DFT results

Formula	Space group	System	Theory	Remark	γ_surf [J/m2]
orthorhombic Sc4Sb3Se(110)	Cmmm	top layer a half layer of SbSe, then 2 Sc	DFT-r2SCAN	-	1.17
tetragonal CaSeO4(112)	I41/a	top layer O, then O, O and O	DFT-r2SCAN	-	0.62
monoclinic MoSnF5(010)	C2/c	top layer Sn, then 2 F, F, 2 F and 2 Mo	r²SCAN+U	-	0.40
monoclinic HgGeSe(101)	P21/m	top layer Hg, then Ge and Se	r²SCAN+rVV10	-	0.41
Cu2Mn3O8	C2/m	(110) surface, ending in O over O and Cu	r²SCAN+U	-	1.23
monoclinic BeSiAsP(010)	Cc	top layer BeP, then SiAs	DFT-r2SCAN	-	1.10
Ba3Mg2Sb4	C2/m	(010) surface, ending in Ba3Mg2Sb4 over Ba3Mg2Sb4	r²SCAN+rVV10	-	0.78
orthorhombic NiYSi3(131)	Cmmm	top layer NiSi3, then 2 Y	DFT-r2SCAN	-	1.39
Sr3Zr2O7	I4/mmm	(100) surface, ending in Sr3Zr2O7 over Sr3Zr2O7	DFT-r2SCAN	-	1.02
orthorhombic SrGe2(101)	Pnma	top layer Ge, then 3 Ge	DFT-r2SCAN	-	0.59
CsAg3Se2	C2/m	(010) surface, ending in CsAg3Se2 over CsAg3Se2	r²SCAN+rVV10	-	0.53
monoclinic ZrHg3S2Cl6(001)	P21/c	top layer Hg, then SCl	r²SCAN+rVV10	-	0.41
orthorhombic YBa4SbO8(111)	Cmmm	top layer O, then 2 Ba	DFT-r2SCAN	-	0.97
tetragonal SnNi2Zr2(100)	P4/mbm	top layer Zr, then Ni	DFT-r2SCAN	-	1.97
RbNa2NiO2	I4/mmm	(101) surface, ending in half a plane of Rb over Na	DFT-r2SCAN	The ionisation energy lies outside the usual range, so it may be wrong	0.43
orthorhombic MnBaS2(130)	Cmcm	top layer Mn, then BaS	r²SCAN+rVV10	-	0.66